| Crystal | Space group | experiment | Method | Result |
|---|---|---|---|---|
| Mo2N | I41/amd | density = 9.3 g/cm³ (β, tetragonal) | r²SCAN | ρ 9.53 g/cm3; cohesive energy per atom 5.67 eV per atom; DOS at EF 0.675 per eV per atom |
| K4BeAs2 | R-3m, rhombohedral | - | HSE06 | calculated Eg 1.61 eV |
| CuCdBeAlTe4 | I-4, tetragonal | - | r²SCAN+rVV10 | calculated Eg 1.95 eV |
| double perovskite Ba2ScNbO6 | Fm-3m, cubic | - | r²SCAN | ρ 6.04 g/cm3; energy relative to the most stable decomposition products -88 meV/atom; cohesive energy per atom 6.56 eV per atom |
| Ba5IrO8 | P-1 | - | r²SCAN | maximum local magnetic moment 1.16 μ_B; saturation magnetic polarisation Js 0.00 T; magnetic energy difference ΔE = E_other − EFM (lowest-energy other order) -12.3 meV per magnetic atom |
| Li2CdSiSe4 | P-421m, tetragonal | - | evGW0 | calculated Eg 3.78 eV |
| K2NaSrCaY3Mn4O16 | P-1 | - | r²SCAN | weighted surface energy γ̄ (Wulff shape) 0.61 J/m^2; percentage of total facet area from the dominant form in the equilibrium morphology 65 %; flatness of the equilibrium crystal habit 3.25; elongation ratio of the Wulff shape 1.07; sphericity of the Wulff shape 0.69; E_f of a 5 nm nanoparticle -2.612 eV per atom |
| CaPbMg14Te16 | P-4m2, tetragonal | - | r²SCAN | energy relative to the most stable decomposition products 47 meV/atom |
| Sr6C32F7 | R3, rhombohedral | - | r²SCAN | G-modulus 60 GPa; modulus of elasticity 145 GPa |
| Ba5Nb2O9(O2) | Cmcm | - | r²SCAN | net spin moment 0.00 μB/atom |
| Mg2Pd4InSn | R-3m, rhombohedral | - | r²SCAN | ρ 8.82 g/cm3; energy relative to the most stable decomposition products -3 meV/atom; cohesive energy per atom 3.87 eV per atom; DOS at EF 0.32 per eV per atom |
| NaZnGe | P4/nmm, tetragonal | - | r²SCAN | net spin moment 0.00 μB/atom |